Computed values

## Cu2GaMnSe4 in Ama2
HSE06 results
remark: not the ground state
magnetic moment: 0.60 μB per atom

## C52H32N6 in #2
non-SCC DFTB+LJ (tight binding) results
calculated bandgap energy: 1.57 eV

## MnFe6Co in #25
MEAM (force field) results
softest optical mode frequency at q = 0 (negative if unstable): 72.84 cm^-1

## LaB2C in #166
PBEsol results
C33: 246.1 GPa
C44: 79.89 GPa
Poisson's ratio (Hill): 0.218
vL (polycrystal): 7.078 km s⁻¹
polycrystalline shear wave velocity: 4.251 km s⁻¹
ΘD (elastic): 602.0 K

## CdZrN2 in #156
HSE06 results
softest optical mode frequency at q = 0 (negative if unstable): 76.65 cm^-1

## Ti2Pd2InSb in #40, P = 2.5 GPa
r2SCAN results
volume per atom: 19.3 A^3/atom

## Ir2Ni3 in #139
revTPSS results
mean density of states in a window of roughly ±0.2 eV centred on EF: 1.473 states/eV per atom

## FeCoPtAu5 in #25
PBEsol results
mean density of states in a window of roughly ±0.2 eV centred on EF: 0.615 states/eV per atom
spin polarisation of the electronic states near the Fermi level: -53.19 %
G_VRH: 42.51 GPa
E_VRH: 118.6 GPa
largest local magnetic moment (spin contribution): 3.038 Bohr magnetons
Poisson's ratio (Hill): 0.395

## Ta3TiC4 in Pm-3m
PBEsol results
formation enthalpy: -0.79 eV atom⁻¹

## Ga6AlAsSb6 in #44
HSE06 results
formation enthalpy: -0.28 eV atom⁻¹

## MgGa2Te4 in #40
PBEsol results
formation enthalpy: -0.40 eV atom⁻¹

## TaCr2InB4 in #47
HSE06 results
formation enthalpy: -0.12 eV atom⁻¹